[HSE06 hybrid DFT] TaMo7Ga4C4 (P-6m2), middle pair (remark: doubtful: it includes the strain energy of another functional's geometry): interaction energy of the pair (negative for attraction) = -0.084 eV
[r2SCAN meta-GGA] Ga14Se7Bi2Te12 (P1), middle pair: interaction energy of the pair (negative for attraction) = -0.020 eV
[HSE06 hybrid DFT] Ag9Ga2Sn16 (I4mm), middle pair (remark: doubtful: it includes the strain energy of another functional's geometry): interaction energy of the pair (negative for attraction) = -0.089 eV
[PET-OMat-S (machine-learned potential)] BGe5N8 (P1), far pair: interaction energy of the pair (negative for attraction) = 0.560 eV
[GAM] Ga2Al5GeSb8 (C2), far pair (remark: doubtful: it includes the strain energy of another functional's geometry): interaction energy of the pair (negative for attraction) = 0.010 eV
[r2SCAN meta-GGA] Cd8PS5Te2 (P1), close pair: interaction energy of the pair (negative for attraction) = -0.265 eV
[r2SCAN meta-GGA] Pt8GaCu7 (P2/m), far pair (remark: doubtful: the cell, or its vacuum, may be too small for this result): interaction energy of the pair (negative for attraction) = 0.092 eV
[r²SCAN+SOC] V8CdIr7 (C2/m), far pair (remark: doubtful: it includes the strain energy of another functional's geometry): interaction energy of the pair (negative for attraction) = 0.361 eV